{"compound": "C6H5FN2", "space_group": "P-1", "system": "under 4.5 GPa pressure", "method": "DFT (LDA)", "calculated electronic band gap [eV]": 3.20}
{"compound": "Ta2PtNiCu2Al2", "space_group": "P-4m2", "method": "DFT-HSE06", "calculated electronic band gap [eV]": 0.00}
{"compound": "In2Al2As3Sb", "space_group": "R3m", "system": "at the lattice parameters of In2Al2P3Sb", "method": "DFT-HSE06", "calculated electronic band gap [eV]": 0.50}
{"compound": "Cs2TaOBr5", "space_group": "I4mm", "system": "at the lattice parameters of Cs2TaOCl5", "method": "rSCAN", "calculated electronic band gap [eV]": 1.86}
{"compound": "La3AlO6", "space_group": "R-3", "system": "at 9 GPa", "method": "B3LYP", "calculated electronic band gap [eV]": 5.78}
{"compound": "ScPt6Ag", "space_group": "P4/mmm", "system": "+0.8% isotropic strain within the (001) plane", "method": "DFT-HSE06", "calculated electronic band gap [eV]": 0.00}
{"compound": "C12H24MnN6O2S4", "space_group": "P21/c", "method": "HSE06+D3(BJ)", "calculated electronic band gap [eV]": 4.51}
{"compound": "Pb3Ge5Se2Te6", "space_group": "Cm", "system": "-1% [100] uniaxial strain", "method": "DFT-HSE06", "calculated electronic band gap [eV]": 0.77}